r²SCAN gives cinnabar-type HgSe (space group P3121) a density of 8.34 g/cm³, an energy above competing phases of -155 meV/atom and a cohesive energy of 1.76 eV/atom. Measurements on HgSe (F-43m) find a cohesive energy of 344 kJ/mol (heats of formation). Measurements on HgSe (tiemannite, F-43m) find a density of 8.266 g/cm³. rev-vdW-DF2 gives NaIrSn2 (space group Cmcm) a density of 8.66 g/cm³, an energy above competing phases of 12 meV/atom and a states at Fermi level of 0.40 per eV per atom.